Formula & Case & Method & Remark & Isotropic component of the phosphorus-31 hyperfine tensor [MHz] & ³¹P dipolar HFC A$_{dip}$ (A∥ = A$_{iso}$ + 2A_dip) [MHz] \\
\hline
4H-silicon carbide & H–P complex (H$_{i}$–P$_{C}$), 4H polytype, charge +1, spin 1/2, on the hexagonal site of C, about Cs symmetry, nucleus: P with 1 H at 1.72 Å and 4 Si at 2.15 to 2.18 Å, part of the defect, 1.72 Å from the atom with the most spin & DD-PBE0 on HSE06 geometries & this charge is never the stable one; the isotropic part lacks core polarization & 132 & 19.7 \\
gallium(III) phosphide (GaP) & missing P atom (v$_{P}$), charge +2, spin 1/2, about C3v symmetry, nucleus: P with 4 Ga at 2.31 to 2.39 Å, 2.31 Å from the atom with the most spin, mean of 3 alike & HSE & this charge is never the stable one; the isotropic part lacks core polarization & 1.73 & 4.87 \\
indium(III) phosphide (InP) & phosphorus–indium divacancy (v$_{P}$–v$_{In}$), charge -1, spin 1/2, about C3v symmetry, nucleus: P with 3 In at 2.51 to 2.53 Å, 4.83 Å from the atom with the most spin, mean of 3 alike & PBEsol on HSE06 geometries & this charge is never the stable one; the isotropic part lacks core polarization; in a test radical the isotropic part was over 25% off the all-electron value & 0.49 & 0.98 \\